Q: What does HSE06 on r²SCAN+rVV10 geometries give for o-Hf₀.₅Zr₀.₅O₂ (Pca2₁, polar) (+2% biaxially strained (011) film, disorder represented by a single Hf₁₆Zr₁₆O₆₄ SQS, concerted polarization flip, polar and spacer layers exchanging roles) (remark: not checked against measurements)?
A: The activation barrier for ferroelectric switching is 61.5 meV per formula unit.

Task: estimate the DFT-HSE06 result for the Al(Zr)–N(O) center in monoclinic ZrO₂ (charge +3, spin 1/2, on the O site with 3 Zr at a mean 2.09 Å, about C1 symmetry, nucleus: O with 1 N at 1.35 Å and 2 Zr at 2.19 to 2.31 Å, 1.35 Å from the atom with the most spin).
Answer: integrated p spin density inside the atomic PAW sphere 0.078 electrons

Q: What does r²SCAN+rVV10 give for the point defect Ruᵢ in rhombohedral Bi₂Te₃ (R-3m, rhombohedral)?
A: The shortest Ru–Te bond length, q = +3 is 2.73 Å, the shortest Ru–Te bond length, q = +2 is 2.73 Å, the shortest Ru–Te bond length, q = +1 is 2.74 Å, the shortest Ru–Te bond length, q = 0 is 2.79 Å and the shortest Ru–Te bond length, q = -2 is 2.65 Å.

Q: What does r²SCAN ΔSCF on r²SCAN+rVV10 geometries give for a surface Hf atom (bonded to 4 O and 2 F, and to F of the adsorbate; 1.0 Å below the adsorbate-free surface's top heavy atom) beside intact adsorbed ClF3 on fluorinated m-HfO₂(001) with 7.6 bridging F/nm² (adsorbate coverage of 0.95 per nm²) (remark: its lab check passed, but had no case like this; one of several forms of this termination; the surface is metastable, as it has a lower form; its calibration, in a metal, may not carry over; at best metastable, as a reacted form is lower; less sure for a transition metal in a compound)?
A: The Hf 4f7/2 binding energy (referenced to the vacuum level of the adsorbate-free surface, calibrated to one measured line) is 22.78 eV.

Task: estimate the ωB97X-D3(BJ) result for gaseous LaCl2(OtBu)⁻ (doublet, anion of: (tert-butoxo)dichlorolanthanum).
Answer: Hirshfeld atomic charge of La 0.26 e, net charge on each Cl atom from Hirshfeld population analysis -0.43 e, total Hirshfeld charge of the OC(CH₃)₃ fragment -0.39 e, Hirshfeld ρ_s(La) 0.94, Hirshfeld spin population on each Cl atom 0.01 and Hirshfeld spin density on the OtBu ligand 0.03

Q: What does PBE0-D3(BJ)/SMD//B3LYP-D4 give for the cleavage of the Ge–Ge bond in the Ge cluster model Ge(OH)₃-GeH₃ by aqueous NH₂O⁻ (3 extra explicit H2O, [etchant] = 1 M, associative pathway) (remark: this method missed its lab check)?
A: The ΔG_PC relative to isolated reactants (T = 25 °C) is -3.1 kJ/mol.

Q: What does r²SCAN+rVV10 on rescaled rev-vdW-DF2 geometries give for H diffusing outward at the Pd(111) surface (initial state: most stable site 2.15–4.3 Å deep, final state: most stable subsurface site down to 2.15 Å, moving atom: the most weakly adsorbed of 9 H per cell (15.1 nm⁻²), others remain adsorbed) (remark: not checked against measurements)?
A: The overall activation energy (no ZPE) is 0.14 eV.

Task: estimate the binary-encounter-Bethe (BEB) theory on G0W0 levels//ωB97X-D3(BJ) result for gaseous TiCl3(NEt2) (name: trichloro(diethylamido)titanium) (remark: not checked against measurements).
Answer: total ionisation cross section σ_ion for 70 eV electrons 27.4 Å², total ionisation cross section σ_ion for 100 eV electrons 26.5 Å², total ionisation cross section σ_ion for 200 eV electrons 20.9 Å², total ionisation cross section σ_ion for 500 eV electrons 12.2 Å² and total ionisation cross section σ_ion for 1000 eV electrons 7.35 Å²

Q: What does DFT-r2SCAN give for interstitial H next to interstitial H in rhombohedral LaAlO3 (R-3c) (charge 0, atom: O with 2 Al at 1.91 Å and 4 La at 2.45 to 3.10 Å, 2.1 Å from the defect)?
A: The ground-state partial charge on oxygen from Bader analysis is -1.54 e and the Δq_Bader(O) relative to the pristine bulk is 0.01 e.

Q: What does HSE06-D3(BJ)//r²SCAN+rVV10 give for the reaction O-W(NtBu)2(NMe2)* + H2O + H2O → O-W(NtBu)2(OH)* + HNMe2 + H2O (co-reactant's ligand exchange; following O-H* + W(NtBu)2(NMe2)2 → O-W(NtBu)2(NMe2)* + HNMe2; the grafted W is bonded to one O of the surface) on α-cristobalite SiO2(101) with 4.9 single silanols per nm² (1.63 nm² cell) (remark: r2SCAN+rVV10 missed its lab check on barriers)?
A: The reaction barrier with respect to the adsorbed initial state is 0.40 eV, the transition-state energy relative to the separated reactants is -0.13 eV, the backward activation energy from the adsorbed product complex is 1.10 eV and the overall E_a (max. rise from any state to a later state, incl. desorption) is 1.40 eV.

Task: estimate the DFT-r2SCAN result for an O atom (bonded to 1 Ga and 3 Zn; 2.99 Å from the defect) at an O vacancy holding two H (charge 0; as two H on metals; the missing O was bonded to 1 Ga and 3 Zn; nearest metals Ga at 1.7 Å, Zn at 2.2 Å, Zn at 2.4 Å, Zn at 2.5 Å and Zn at 3.3 Å) in amorphous gallium zinc oxide with an atomic Ga:Zn ratio of 1:2 (remark: such values missed their lab check; a learned potential made the glass; includes a lasting rearrangement of the glass).
Answer: C_Q(¹⁷O) -3.66 MHz and EFG asymmetry parameter η 0.45

Q: What does HSE06 on r²SCAN geometries give for an O atom (of a hydroxyl; neighbours Ga at 1.88 Å (which has 4 O), Ga at 1.94 Å (5 O); H at 0.976 Å; 0.98 Å from the defect) at interstitial H (charge +1; as a hydroxyl; nearest metals Ga at 2.5 Å, Ga at 2.5 Å, Ga at 2.8 Å, Ga at 2.9 Å and Ga at 3.2 Å) in amorphous Ga₂O₃ (remark: such values missed their lab check; a learned potential made the glass; includes a lasting rearrangement of the glass; the sign means little, as η is near 1)?
A: The C_Q(¹⁷O) is -6.41 MHz and the EFG asymmetry parameter η is 0.91.

Task: estimate the PBE0-D3(BJ)/SMD//B3LYP-D4 result for In–N bond cleavage in InCl₂(H₂O)-NHIn(OH)₂(H₂O) (a cluster model of InN) by HF₂⁻ in aqueous solution (3 additional explicit waters, etchant concentration 1 mol/L, via initial coordination of the entering group to the metal) (remark: this method missed its lab check; the change with temperature is unreliable; the metal has fewer neighbors than in many solids, so may react far more easily than its film; the metal may hold too few waters; ωB97M-V's barriers on metals are below measured ones; forms with a further bridge, which can be much lower, were left out).
Answer: lg(k/s⁻¹) per bond from Eyring theory at 80 °C and c(etchant) = 1 mol/L 3.5

Task: estimate the DFT-r2SCAN result for an O atom (bonded to 4 In; 2.90 Å from the defect) at an O vacancy (charge +2; the missing O was bonded to 4 In; nearest metals In at 2.3 Å, In at 2.5 Å, In at 2.5 Å, In at 3.1 Å and In at 3.6 Å) in amorphous 10:1:1 indium-gallium-zinc oxide (remark: not checked against measurements; a learned potential made the glass; without the cell's charged background, about 0.2 eV higher per unit of positive charge; with the core hole its sign may differ).
Answer: initial-state chemical shift of the O 1s binding energy from its mean in the defect-free film 0.40 eV and O 1s binding energy shift without final-state effects, relative to the same atom in the absence of the defect 0.35 eV

Task: estimate the transition-state theory on r²SCAN+rVV10 with PBEsol's prefactor result for a single Sb adatom at an A step (with a square microfacet) of Rh(111) (remark: this method missed its lab check on barriers; the slab's magnetism may be an artefact; the prefactor is assumed, and may be tenfold off).
Answer: exchange rate per path for step descent at 25 °C 80 s⁻¹, exchange rate per path for step descent at 100 °C 9800 s⁻¹, exchange rate per path for step descent at 250 °C 2.4e+06 s⁻¹ and exchange rate per path for step descent at 400 °C 4.9e+07 s⁻¹

Q: What does DFT-r2SCAN give for a Zn atom (bonded to 3 O; 3.85 Å from the defect) at interstitial H (charge -1; as H on metal; nearest metals Zn at 1.6 Å, In at 1.9 Å, Zn at 2.4 Å, Zn at 3.1 Å and Zn at 3.4 Å) in amorphous In-Zn oxide (In:Zn = 1:3) (remark: not checked against measurements; a learned potential made the glass; usually not the lowest form at this charge; without the cell's charged background, about 0.2 eV higher per unit of positive charge; with the core hole its sign may differ)?
A: The initial-state chemical shift of the Zn 1s binding energy from its mean in the defect-free film is 0.97 eV and the Zn 1s binding energy shift without final-state effects, relative to the same atom in the absence of the defect is 0.06 eV.